Calculated properties

Ba2Bi2O5 in #14, Ga_i defect / r2SCAN, against HSE06's band edges / ionization energy of the deepest defect level, measured from the nearer band edge: 1.26 eV
Zr3InN in Cmcm, dilute Sb solute / DFT (r2SCAN) / Sb solution enthalpy: -2.04 eV / antimony solution energy E_sol at saturation: -0.06 eV / ΔV per Sb atom: -1.8 Å^3
Ti3SnO8 in P2 / DFT (r2SCAN) / volume: 10.7 Å3/atom
YAlS3 in #40 / r2SCAN+rVV10 / magnetic moment per atom: 0.00 μB/atom
Pb2HgO2I2 in #12 / r2SCAN+rVV10 / compression modulus: 35 GPa
pyrochlore Hg2Ru2O7 (111) / DFT (r2SCAN) / specific surface energy: 1.03 J/m2
ordered In0.5Al0.5Sb (112) in #115 / DFT (r2SCAN) (remark: on (112), C next to Al, H to Al and Sb) / r2SCAN E_act for CH4_ads dissociation: 1.56 eV / Ea(CH4(g) dissociative adsorption, r2SCAN): 1.464 eV / r²SCAN co-adsorption energy of adjacent CH4 fragments: 0.53 eV / r²SCAN transition state energy for dissociative chemisorption of CH4: 1.46 eV
Nb5C4 in I4/m / DFT (r2SCAN) / magnetic moment per atom: 0.00 μB/atom
HfZr4N6 in #12 / DFT (r2SCAN) / magnetic moment per atom: 0.00 μB/atom
CaCdSi2P4 (100) in #82 / r2SCAN+rVV10 / specific surface energy: 0.95 J/m2
Sr3Ca4Co4Ge(PO4)8 in #1 / r2SCAN+U / crystallographic density Dx: 3.76 g/cm3 / ΔE vs. competing phases: 38 meV atom⁻¹
HfZr3BN3 in #221 / DFT (r2SCAN) / calculated Eg: 0.00 eV
BaSrHfSnO6 in F-43m / DD-RSH-CAM with spin-orbit coupling / calculated Eg: 7.09 eV
TaNi9Sb2 in #59 / DFT (r2SCAN) / magnetic moment per atom: 0.00 μB/atom
Tm3Ni6Si2 in #229 / DFT (r2SCAN) / compression modulus: 137 GPa
SbTe2 in C2/m / hybrid DFT (HSE06) / calculated Eg: 0.42 eV